Computed values

tantalum diboride (No. 191), vacancy-mediated migration of vanadium, on Ta's site, paired with a vacancy of Ta by PBEsol on r²SCAN geometries (remark: the same calculation in r2SCAN missed its lab check) -> activation energy of diffusion at a fixed vacancy concentration 5.95 eV
RuTi (No. 221), vacancy-mediated migration of gold, on Ti's site, paired with a vacancy of Ti by RPBE on r²SCAN geometries (remark: the same calculation in r2SCAN missed its lab check; may not be converged with the cell's size; an upper bound) -> activation energy of diffusion at a fixed vacancy concentration 2.67 eV
zirconium mononitride (No. 225), vacancy-mediated migration of palladium, on N's site, paired with a vacancy of N by PBEsol on r²SCAN geometries (remark: the same calculation in r2SCAN missed its lab check) -> activation energy of diffusion at a fixed vacancy concentration 3.37 eV
Ti2CN (I41/amd), In migration by the vacancy mechanism, an ordered alloy, on Ti's site, paired with a vacancy of Ti by optB86b-vdW on r²SCAN geometries (remark: the same calculation in r2SCAN missed its lab check) -> activation energy of diffusion at a fixed vacancy concentration 4.12 eV
tungsten semicarbide (No. 162), vacancy-mediated migration of lanthanum, on W's site, paired with a vacancy of W by optB86b-vdW on r²SCAN geometries (remark: the same calculation in r2SCAN missed its lab check) -> activation energy of diffusion at a fixed vacancy concentration 1.98 eV
vanadium aluminum carbide (No. 194), vacancy-mediated migration of indium, on Al's site, paired with a vacancy of Al by RPBE on r²SCAN geometries (remark: the same calculation in r2SCAN missed its lab check) -> activation energy of diffusion at a fixed vacancy concentration 0.56 eV
rhodium aluminide (No. 221), vacancy-mediated migration of yttrium, on Rh's site, paired with a vacancy of Rh by r2SCAN (remark: this method missed its lab check; may not be converged with the cell's size; an upper bound) -> activation energy of diffusion at a fixed vacancy concentration 3.38 eV
ruthenium aluminide (No. 221), vacancy-mediated migration of niobium, on Al's site, paired with a vacancy of Al by optB86b-vdW on r²SCAN geometries (remark: the same calculation in r2SCAN missed its lab check; the vacancy wasn't relaxed in its final electronic state) -> activation energy of diffusion at a fixed vacancy concentration 3.59 eV